[GGA-PBEsol] MgRh4Al3 (space group Im-3m): formation energy = -0.97 eV per atom
[HSE] ZrSnF6 (space group P2/c, no. 13): theoretical minimum direct band gap = 5.03 eV, theoretical E_gap with SO coupling = 4.99 eV
[r2SCAN's bands with HSE06's correction to the gap (with spin-orbit coupling)] K2RhInH6 (space group Fm-3m, no. 225), temperature: 300, doping: 20: theoretical CBM − VBM energy difference with spin-orbit interaction (negative for overlap) = 0.85 eV
[r2SCAN with independent particles and r2SCAN's gap, at long wavelengths] RbCd2As2H (space group I4mm, no. 107): long-wavelength birefringence in the independent-particle approximation = 0.006, index of refraction n(λ → ∞) at the independent-particle level = 3.05